Computed values

When delta-MoN (space group P63mc) (+2.4% biaxial strain in the (0001) plane, other dimensions held) is calculated with DFT-PBE (remark: doubtful), the energy relative to the unstrained cell is 23.87 meV/atom. When C2 K2 Pt1 (space group P-3m1) (-1% (0001) biaxial strain) is calculated with DFT-PBEsol, the energy relative to the unstrained cell is 0.998 meV/atom and the mean in-plane stress, positive in tension is -0.615 GPa. When Cl3 K2 Na1 (space group P-3m1) (-1.2% (0001) biaxial strain) is calculated with SevenNet-l3i5 (machine-learned potential), the energy relative to the unstrained cell is 0.811 meV/atom and the mean in-plane stress, positive in tension is -0.377 GPa. When cubic strontium titanium trioxide (+1% (001) biaxial strain) is calculated with DFT (r2SCAN), the energy relative to the unstrained cell is 2.624 meV/atom and the mean in-plane stress, positive in tension is 3.767 GPa. When a sheet of WMoS4 (+2% biaxial strain in its plane) is calculated with DFT (LDA), the energy relative to the unstrained cell is 11.87 meV/atom and the mean in-plane stress, positive in tension is 3.445 N/m. When ordered InP0.2As0.4Sb0.4 (space group Imm2) (+1.5% (001) biaxial strain) is calculated with DFT-PBE, the energy relative to the unstrained cell is 2.778 meV/atom and the mean in-plane stress, positive in tension is 0.915 GPa. We ran GFN1-xTB (tight binding) on Al4PAs3 (space group Pmm2) (+1% biaxial strain in the (001) plane) and found that its energy relative to the unstrained cell is 1.101 meV/atom and its mean in-plane stress, positive in tension is 0.805 GPa. We ran SevenNet-l3i5 (machine-learned potential) on ordered Ge0.6Si0.4 (space group R3m) (-1.5% (100) biaxial strain) and found that its energy relative to the unstrained cell is 4.536 meV/atom and its mean in-plane stress, positive in tension is -2.215 GPa.